{"formula": "TiVCN", "sg": "Cm, #8", "xc": "r²SCAN", "mean distance d_avg of the 6 nearest atoms from the V site [Å]": 2.086}
{"formula": "Eu2SnTiO6 (europium tin titanium oxide)", "sg": "P4/mmm, #123", "xc": "DFT-LDA", "remark": "doubtful", "density of states within about 0.2 eV of the Fermi energy [states/eV per atom]": 0.455, "spin polarisation of the electronic states near the Fermi level [%]": 85.92}
{"formula": "Au6BSi2", "sg": "P-62m, #189", "xc": "GGA-PBE", "crystallographic density Dx [g/cc]": 13.37, "avg. NN distance rNN [Å]": 2.504, "lattice parameter a [Å]": 8.002, "c lattice constant [Å]": 2.797, "mean distance between the Au site and its first-shell neighbors [Å]": 2.964}
{"formula": "HfZrNbN3 (hafnium zirconium niobium nitride)", "sg": "Imm2, #44", "case": "on the lattice of HfTiNbN3", "xc": "GGA-PBEsol", "avg. NN distance rNN [Å]": 2.165, "mean distance d_avg of the 6 nearest atoms from the Zr site [Å]": 2.202}
{"formula": "Sn2SSe", "sg": "Pmm2", "xc": "vdW-DF-C09", "remark": "doubtful: the gap is so narrow that the bands may be crossed or inverted", "calculated smallest direct gap [eV]": 0.151}
{"formula": "Mg3Cd3Zn2O8", "sg": "Pmm2", "case": "-3% biaxial strain in the (001) plane", "xc": "r²SCAN", "calculated smallest direct gap [eV]": 1.677}
{"formula": "La2GaAlO6 (lanthanum gallium aluminum oxide)", "sg": "R-3, #148", "case": "on the lattice of In2GaAlO6", "xc": "GGA-PBEsol", "CBM effective mass [m0]": 0.77}
{"formula": "rhombohedral aluminum carbide", "sg": "R-3m, #166", "case": "+1.2% uniaxial strain along [1-100]", "xc": "GGA-PBE", "calculated smallest direct gap [eV]": 1.940}